Calculated properties

HSE06 gives CaCo3(CO3)4 (P1) a max. abs. magnetic moment per Co atom (within atomic spheres) of 2.64 μB.
r2SCAN+rVV10 predicts that ScHfTe4 (P2/m) has a modulus of the hafnium nuclear quadrupole coupling e²Qq/h of 586 MHz and a maximum hafnium nuclear quadrupole resonance (NQR) frequency of 123 MHz.